boron arsenide [F-43m], under uniaxial tension along [100], all other stress components relaxed by RPBE (remark: not checked against measurements) → engineering tensile strain at peak stress 30 %
polar o-HfO2 co-doped on the cation sublattice with In (12.5%) and Nb (12.5%), fully relaxed, one Hf24In4Nb4O64 SQS, uniform switching through the tetragonal P4_2/nmc structure by DFT-r2SCAN (remark: the same calculation in r2SCAN+rVV10 missed its lab check; the tetragonal structure is no minimum here, so the path may pass by others; real films switch at far lower fields) → intrinsic coercive field from the maximum slope of the switching path, forward 12.4 MV/cm, backward-switching intrinsic E_c, from the steepest gradient of the energy–polarization path 12.9 MV/cm
amorphous indium gallium zinc oxide with an atomic ratio of In:Ga:Zn = 1:1:2, O atom (bonded to 1 In, 1 Ga and 2 Zn; 3.87 Å from the defect) at an O vacancy (charge 0; the missing O was bonded to 1 In, 1 Ga and 2 Zn; nearest metals Zn at 1.8 Å, Ga at 2.1 Å, In at 2.5 Å, Zn at 2.6 Å and Zn at 2.9 Å) by HSE06 on r²SCAN geometries (remark: such values missed their lab check; a learned potential made the glass) → ¹⁷O QCC (C_Q) -2.08 MHz
a-SiCN:H with 39 at.% H (modeled as Si36N22C28H54), reaction Si-CH3 + HCl → Si-Cl + CH4 of one molecule with one Si-CH3 bond, attack on Si (linked to 1 H, 3 C) with C leaving (linked to 3 H, 1 Si, at 105°/113°/114° to the breaking bond), for one representative linkage of 1.87 Å by r²SCAN on r²SCAN+rVV10 geometries (remark: not checked against measurements; the glass is a bond-switching model) → reactant complex energy with respect to the isolated molecule and the empty glass -0.35 eV
MgO in the rock-salt structure with Be occupying 4 of the 16 Mg sites in the cell, pseudomorphic (001) film on NbN, one SQS supercell, P1 symmetry by DFT (LDA) (remark: not checked against measurements; the rock-salt cell is far from its ideal form) → strain energy relative to the unstrained cell 57.6 meV per formula unit, average in-plane stress (tensile positive) 3.6 GPa, epitaxial strain (biaxial, positive if tensile) 5.70 %
MgO [Fm-3m], Sb on Mg's site, charge +3, no free-carrier scattering, 1e20 defects/cm³ by HSE06 (partly with r²SCAN force constants) + T-matrix and Boltzmann transport (remark: the same calculation in r2SCAN missed its lab check on dopants that give free carriers; the defect's scattering is probably a little low) → mean phonon-defect scattering rate at 2 THz (force-constant perturbation only) 0.79 ns⁻¹, mean phonon-defect scattering rate at 3 THz (force-constant perturbation only) 3.5 ns⁻¹, mean phonon-defect scattering rate at 4 THz (force-constant perturbation only) 7.9 ns⁻¹, mean phonon-defect scattering rate at 6 THz (force-constant perturbation only) 67 ns⁻¹, mean phonon-defect scattering rate at 8 THz (force-constant perturbation only) 140 ns⁻¹, mean phonon-defect scattering rate at 12 THz (force-constant perturbation only) 230 ns⁻¹
the gas-phase dissociation MoH2Cl3⁻ → MoH2Cl2 + Cl⁻ by ωB97M-V//ωB97X-D3(BJ) (remark: not checked against measurements) → dissociation energy D_0 2.34 eV
gas-phase reaction SiCl3(NHEt) → SiHCl3 + HN=CHMe by CCSD(T)//PBE0-D3(BJ) (remark: not checked against measurements) → heat of reaction at 298 K (ΔH, negative if exothermic) 161.7 kJ/mol
monoclinic zirconium dioxide [P2_1/c], nitrogen at an interstitial site (N_{i}), charge +1, C1 symmetry, local vibrational mode: the only one by PBEsol at r²SCAN's lattice (remark: its lab check passed, but had no case like this) → harmonic vibrational frequency 879 cm-1
bare monoclinic HfO2(-111), one impact of a neutral 35 eV Ar atom, incident along the normal, on a line that passes 0.80 Å from O 1.2 Å below the top and 1.59 Å from Hf 1.2 Å below the top, slab at 0 K, depths below the host's highest atom, negative above it by r²SCAN molecular dynamics (remark: one trajectory, not a mean) → total kinetic energy of the slab atoms after 1 fs 0.00 eV, total kinetic energy of the slab atoms after 6 fs 0.00 eV, total kinetic energy of the slab atoms after 11 fs 0.00 eV, total kinetic energy of the slab atoms after 16 fs 0.02 eV, total kinetic energy of the slab atoms after 21.3 fs 0.68 eV, total kinetic energy of the slab atoms after 29.2 fs 9.52 eV
(001)-(2×1) surface of Si0.25Ge0.75, hydrogen-terminated away from the reaction site, reaction Ge2H6(g) → GeH3* + GeH3* (dissociative adsorption) at the two atoms of one dimer (bare Si and bare Si), surface cell area 2.51 nm² by HSE06-D3(BJ)//r²SCAN+rVV10 with a ωB97M-V cluster correction (remark: not checked against measurements; one random arrangement of the alloy) → E_ads of the unreacted molecule (negative = bound) -0.65 eV
gas-phase dissociation HNEtMe → CH3NHCHCH3 + H, parent molecule: ethylmethylamine by CCSD(T)//ωB97X-D3(BJ) (remark: not checked against measurements) → bond strength (BDE, 0 K) 3.88 eV